Calculated properties

With phonons alone in PBEsol, at 300 K, we obtain for Hf3TaC4 (R-3m) a mean free path of electrons at 300 K of 8.2 nm. With DFT (r2SCAN), we obtain for Be2Ga2O5 (No. 20) a hole mass in the heaviest direction of 33.58 mₑ, a holes' distance to the next band at their edge of 0.45 eV, an electrons' least distance to the next band, among the states near their edge of 2.72 eV, a holes' least distance to the next band, among the states near their edge of 0.30 eV, a distance from the electrons' edge to the other spin's of 0.00 eV and a distance from the holes' edge to the other spin's of 0.00 eV. With DFT (r2SCAN), we obtain for TaPdAu (No. 40) a net moment of 0.00 μB per atom. Calculations on HgBr2 (R-3m) with r2SCAN+D4 yield an energy of formation of -0.53 eV per atom. Experiment gives HgBr2 (Cmc21) a formation enthalpy of -170.7 kJ/mol (298 K). With r2SCAN+rVV10, we obtain for Th2Pd2P (No. 139) an energy of formation of -1.21 eV per atom. Calculations on NbS2Br2 (P-1) with DFT (r2SCAN) yield an electronic permittivity by r2SCAN of 5.29. Calculations on WCrCo2B2 (Pmn21) with DFT (PBEsol) yield a volume of 9.4 Å³ per atom. Calculations on Sr4AlGe3 (No. 25) with DFT (r2SCAN) yield a density of 4.14 g/cm³, an energy above competing phases of 25 meV/atom, a cohesive energy of 3.43 eV/atom and a states at Fermi level of 0.26 per eV per atom. With r2SCAN+rVV10, we obtain for KAuMoO4 (No. 15) a lowest optical vibration at Γ of 25 cm⁻¹ and a highest vibration at Γ, with the longitudinal shift of 966 cm⁻¹. Calculations on PtI2 (Pnnm) with r2SCAN+D4 yield a holes' least distance to the next band, among the states near their edge of 0.00 eV, a hole mass in the lightest direction of 0.85 mₑ, a hole mass in the heaviest direction of 2.52 mₑ, a holes' distance to the next band at their edge of 0.00 eV and a limited density-of-states mass of the electrons of 4.15 mₑ. With DFT (r2SCAN), we obtain for Pb2SbTe (No. 166) a volume of 33.1 Å³ per atom. Calculations on GaAlN2 (No. 26) with a calculation of effective masses (r2SCAN on HSE06's structure, without spin-orbit coupling) yield a hole mass in the lightest direction of 1.01 mₑ, a hole mass in the heaviest direction of 2.63 mₑ, a holes' distance to the next band at their edge of 0.02 eV, an electrons' least distance to the next band, among the states near their edge of 2.07 eV and a holes' least distance to the next band, among the states near their edge of 0.00 eV. With DFT (PBEsol), we obtain for LaTcSi (P4/nmm) a resistivity at 300 K of a square wire 8 nm wide of 86.2 μΩ cm. Calculations on InGaS2 (No. 140) with optB86b-vdW yield a calculated band gap of 0.00 eV. With r2SCAN+rVV10, we obtain for Cs2NiSe4 (No. 12) a volume of 31.9 Å³ per atom. Calculations on defect chalcopyrite HgIn2Te4 (I-4) with r2SCAN, of the electrons alone, at long wavelengths yield a birefringence of 0.027 and a refractive index of 3.117.